DFT results

Calculations on Pb3CdSn2TeSe5 in #65 with WC (remark: doubtful: it includes the strain energy of another functional's geometry) yield an energy relative to the composition-weighted average of Pb3CdSn2Te6 and Pb3CdSn2Se6 in their Cmmm forms of 11.71 meV/atom.
Calculations on Pb3CdSn2Te3Se3 in #38 with DFT-r2SCAN (remark: doubtful: it includes the strain energy of another functional's geometry) yield an energy relative to the composition-weighted average of Pb3CdSn2Te6 and Pb3CdSn2Se6 in their Cmmm forms of 23.73 meV/atom.
With DFT (LDA), we obtain for Pb3CdSn2Te4Se2 in #65 (remark: doubtful: it includes the strain energy of another functional's geometry) an energy relative to the composition-weighted average of Pb3CdSn2Te6 and Pb3CdSn2Se6 in their Cmmm forms of 31.92 meV/atom.